DFT results

At the r2SCAN level, cubic CeO₂ (Fm-3m) (C1 fluorite lattice, fully relaxed shear along [100] on the (001) plane) (remark: past the first instability in r2SCAN) shows a minimum Ce–O distance at maximum stress among atoms that are neighbors in the unstrained crystal of 2.18 Å, a max. Ce-O interatomic distance at max. stress (zero-strain neighbor list) of 2.82 Å, a smallest oxygen–oxygen separation at maximum stress between atoms that were neighbours at zero strain of 2.72 Å and a max. O-O interatomic distance at max. stress (zero-strain neighbor list) of 3.14 Å.